Task: estimate the rev-vdW-DF2 result for CrSCl in P3m1 (pressure: 2 GPa).
Answer: calculated band gap 1.0 eV

Q: What does HISS give for MoPdPt intermetallic in Cmmm?
A: The calculated band gap is 0.0 eV.

Task: estimate the SG4 result for Ti3V3MoCo in Fmm2.
Answer: calculated band gap 0.0 eV

Task: estimate the LDA result for Ti3Ru2Cu intermetallic in I4/mmm (I4/mmm site ordering, fraction of unlike pairs = 67%).
Answer: calculated band gap 0.0 eV